{"compound": "Al2GaP3", "space_group": "P3m1, trigonal", "method": "HSE06@PBE", "calculated bandgap energy [eV]": 2.26}
{"compound": "rock-salt CsF", "space_group": "Fm-3m", "observed": "band gap 9.8 eV (NaCl structure)", "method": "LAK", "calculated bandgap energy [eV]": 5.96}
{"compound": "Cr2GdKO6", "space_group": "P4/mmm, tetragonal", "system": "ε_biax = -3% in the (001) plane", "method": "PBE", "calculated bandgap energy [eV]": 0.00}
{"compound": "ordered Hf0.75Zr0.25O2", "space_group": "P1, triclinic", "method": "HSE06@PBE", "calculated bandgap energy [eV]": 5.80}
{"compound": "ordered Mg0.5Zn0.5O", "space_group": "R-3m, rhombohedral", "observed": "Mg0.5Zn0.5O (alloy): band gap 4.5 eV (film)", "method": "PBEsol+D3", "calculated bandgap energy [eV]": 2.43}
{"compound": "CSSiZn", "space_group": "P3m1, trigonal", "system": "using the CdSiCS cell parameters", "method": "HSE06@PBE", "calculated bandgap energy [eV]": 1.56}
{"compound": "SrF2", "space_group": "Pnma", "method": "PBE", "calculated bandgap energy [eV]": 7.00}
{"compound": "CsH6MnRb", "space_group": "F-43m, cubic", "system": "using the CsKMnH6 cell parameters", "method": "HSE06", "remark": "doubtful: the step to a band edge, which was taken from another method's bands, may not hold here", "calculated bandgap energy [eV]": 4.38}
{"compound": "In6Ga2Se5S3", "space_group": "Pm", "system": "-1.6% biaxial strain in the (001) plane", "method": "HSE06@PBE", "calculated bandgap energy [eV]": 1.57}
{"compound": "Fe2Ni5PdPt4", "space_group": "Pmm2, orthorhombic", "method": "LDA", "calculated bandgap energy [eV]": 0.00}
{"compound": "CuZn", "space_group": "R-3m, rhombohedral", "observed": "CuZn (Pm-3m): band gap 0 eV (metallic, no gap)", "method": "LAK", "calculated bandgap energy [eV]": 0.00}
{"compound": "HfLa4O12Zr2", "space_group": "R-3, rhombohedral", "system": "uniaxially strained by +1% along [11-20]", "method": "PBEsol", "calculated bandgap energy [eV]": 3.99}
{"compound": "BaSrTi2O6", "space_group": "P4/mmm", "observed": "Ba0.5Sr0.5TiO3 (alloy, Pm-3m): optical gap 3.2 eV (film, spin-coated at 8000 rpm on Si, annealed at 850 C, Tauc plot from reflectance)", "method": "PBE", "calculated bandgap energy [eV]": 1.77}
{"compound": "Co2PtRuSi4", "space_group": "Pm, monoclinic", "method": "PBE", "calculated bandgap energy [eV]": 0.00}
{"compound": "N2OZr2", "space_group": "Cc, monoclinic", "system": "using the Ti2N2O cell parameters", "method": "HSE06", "calculated bandgap energy [eV]": 3.28}
{"compound": "Ba2O6SnTi", "space_group": "Pmm2, orthorhombic", "method": "HSE06", "calculated bandgap energy [eV]": 3.18}
{"compound": "LaO3Y", "space_group": "P3m1, trigonal", "system": "-3.6% (0001) biaxial strain, out-of-plane dimension fixed", "method": "rev-vdW-DF2", "calculated bandgap energy [eV]": 4.18}
{"compound": "GeO6Si2", "space_group": "C222, orthorhombic", "system": "ε_biax = +1% in the (001) plane", "method": "HSE06@PBE", "calculated bandgap energy [eV]": 6.70}
{"compound": "CdCs2F6Hg", "space_group": "Fm-3m, cubic", "method": "HSE06@PBE", "calculated bandgap energy [eV]": 3.66}
{"compound": "Cd2GeO6Sn", "space_group": "R3, rhombohedral", "system": "ε_biax = +2.4% in the (0001) plane", "method": "PBE", "calculated bandgap energy [eV]": 0.79}
{"compound": "Cu2NF", "space_group": "P-4m2", "system": "at 15 GPa", "method": "revPBE+D3", "calculated bandgap energy [eV]": 0.00}
{"compound": "MgP2Si", "space_group": "Pna21, orthorhombic", "observed": "MgP2Si (chalcopyrite, I-42d): band gap 2.03 eV", "method": "vdW-DF-cx", "calculated bandgap energy [eV]": 1.81}
{"compound": "AlAs", "space_group": "P63mc, hexagonal", "system": "using the AlP cell parameters", "observed": "unstrained AlAs (F-43m): band gap 2.17 eV (indirect, approximate)", "method": "PBEsol+D3", "calculated bandgap energy [eV]": 1.67}
{"compound": "CdHgS3Zn", "space_group": "P3m1, trigonal", "method": "HSE03", "remark": "doubtful: differences from other cells or methods may come from unequal k-meshes, smearings or other settings", "calculated bandgap energy [eV]": 1.37}